Calculated properties

According to r2SCAN, a-In-Sn-Zn-O (In:Sn:Zn = 4:1:1) containing an H_i defect (150-atom model no. 6) (remark: a learned potential made the glass; the activation energy is too high, to judge by measurements on In-Ga-Zn oxides) has a percolation barrier for migration, referenced to the deepest site, charge +1 of 1.43 eV.
At the r2SCAN level, vacant O site in amorphous In–Ga–Zn oxide (In:Ga:Zn = 5:1:3) (168-atom model no. 2) (remark: a learned potential made the glass; not checked against measurements; corrected for the glass's own relaxation) shows a percolation barrier for migration, referenced to the deepest site, charge +2 of 1.35 eV.
At the HISS level, missing oxygen atom in amorphous Ga-Zn oxide with an Ga-to-Zn atomic ratio of 5:1 (174-atom model no. 4) (remark: a learned potential made the glass; not checked against measurements; corrected for the glass's own relaxation) shows a percolation barrier for migration, referenced to the deepest site, charge +2 of 2.02 eV.
At the HISS level, H interstitial in amorphous InGaZnO₄ (cooling rate 270 K/ps) (168-atom model no. 8) (remark: a learned potential made the glass; the activation energy is too high, to judge by measurements) shows a percolation barrier for migration, referenced to the deepest site, charge +1 of 1.06 eV.
At the HSE06 (relaxed in HSE06) level, H_i defect in amorphous In-Si oxide, cation ratio In:Si = 14:1 (152-atom model no. 2) (remark: a learned potential made the glass; the activation energy is too high, to judge by measurements on In-Ga-Zn oxides) shows a percolation barrier for migration, referenced to the deepest site, charge +1 of 1.27 eV.
According to r2SCAN, H_i defect in amorphous In-Si oxide, cation ratio In:Si = 5:1 (155-atom model no. 1) (remark: a learned potential made the glass; the activation energy is too high, to judge by measurements on In-Ga-Zn oxides) has a percolation barrier for migration, referenced to the deepest site, charge +1 of 1.21 eV.
At the HSE06 level, H_i defect in amorphous In-Mg oxide, cation ratio In:Mg = 5:1 (145-atom model no. 6) (remark: a learned potential made the glass; the activation energy is too high, to judge by measurements on In-Ga-Zn oxides) shows a percolation barrier for migration, referenced to the deepest site, charge +1 of 1.53 eV.
At the HISS level, a-In-Ga-Sn-O (In:Ga:Sn = 4:1:1) containing an H_i defect (155-atom model no. 4) (remark: a learned potential made the glass; the activation energy is too high, to judge by measurements on In-Ga-Zn oxides) shows a percolation barrier for migration, referenced to the deepest site, charge +1 of 1.82 eV.
According to HISS, H_i defect in amorphous In-W oxide, cation ratio In:W = 5:1 (165-atom model no. 5) (remark: a learned potential made the glass; the activation energy is too high, to judge by measurements on In-Ga-Zn oxides) has a percolation barrier for migration, referenced to the deepest site, charge +1 of 1.14 eV.
At the r2SCAN level, interstitial H in amorphous In-Ge oxide (In:Ge = 5:1) (155-atom sample no. 4) (remark: a learned potential made the glass; the activation energy is too high, to judge by measurements on In-Ga-Zn oxides) shows a percolation barrier for migration, referenced to the deepest site, charge +1 of 1.16 eV.
At the HISS level, H_i defect in amorphous Sn-Zn oxide, cation ratio Sn:Zn = 1:1 (155-atom model no. 2) (remark: a learned potential made the glass; the activation energy is too high, to judge by measurements on In-Ga-Zn oxides) shows a percolation barrier for migration, referenced to the deepest site, charge +1 of 1.26 eV.